First-principles data

Task: estimate the r²SCAN result for AuGaNSr2 in P4/mmm, No. 123.
Answer: density 6.717 g/cm³, mean distance to the nearest neighbour 2.528 Å, lattice constant a 5.290 Å, lattice constant c 4.027 Å and mean distance from the Ga site to its 2 nearest neighbours 2.014 Å

Q: What does r²SCAN+D3(BJ)-ATM give for Al2N4ScY in P4mm, No. 99?
A: The formation energy is -1.58 eV per atom.

Task: estimate the GGA-PBEsol result for CF2In2 in P-3m1, No. 164.
Answer: lowest optical phonon at the zone centre (negative if imaginary) 112.5 cm⁻¹

Q: What does GGA-PBEsol give for Ag2GeMgSe4 in I-4, No. 82?
A: The elastic constant C13 is 48.31 GPa, the elastic constant C33 is 65.15 GPa, the elastic constant C44 is 19.23 GPa, the Poisson's ratio (Hill average) is 0.377, the longitudinal speed of sound in a polycrystal is 3.775 km/s and the transverse speed of sound in a polycrystal is 1.675 km/s.

Q: What does SCC-DFTB (tight binding) give for diamond (carbon) (+1.2% biaxial strain parallel to (110))?
A: The energy relative to the unstrained cell is 6.983 meV/atom and the mean in-plane stress, positive in tension is 16.12 GPa.

Q: What does GGA-PBEsol give for O4SnTi in I-4m2, No. 119 (remark: doubtful: two programs disagree under PBEsol)?
A: The mean lattice thermal conductivity at 300 K is 8.293 W/(m K) and the mean lattice thermal conductivity at 300 K with a single isotope of each element is 8.346 W/(m K).

Task: estimate the GGA-PBEsol result for AuBiCsRb in Ama2, No. 40 (with the lattice vectors of CsKAuBi).
Answer: calculated band gap 1.00 eV

Task: estimate the HSE result for C2GeSi3 in I-4m2, No. 119.
Answer: formation energy 0.19 eV per atom